Compound & Space group & System & Theory & Result \\
\hline
orthorhombic AuTe2I & Pmma, #51 & under +4.5% shear between [010] and [100] & r²SCAN & mean distance to the nearest neighbour 2.884 Å; shortest distance from Au to its first shell of neighbours 2.704 Å; longest distance from Au to its first shell of neighbours 2.721 Å \\
MoSSe & - & 2D sheet & GGA-PBE & mean distance to the nearest neighbour 2.459 Å; height between the outermost atoms 3.233 Å; lattice constant a 3.250 Å; mean distance from the Mo site to its 6 nearest neighbours 2.478 Å \\
orthorhombic silicon dioxide (SiO2) & Cmcm, #63 & (100) biaxial strain, ε∥ = +1%, ε⊥ = 0 & r²SCAN & mean distance to the nearest neighbour 1.614 Å; shortest distance from O to its first shell of neighbours 1.610 Å; longest distance from O to its first shell of neighbours 1.620 Å \\
WReSe4 & - & 2D sheet, lattice fixed to that of WReS4 & r²SCAN & mean distance to the nearest neighbour 2.504 Å; height between the outermost atoms 3.612 Å; mean distance from the Se site to its 3 nearest neighbours 2.527 Å \\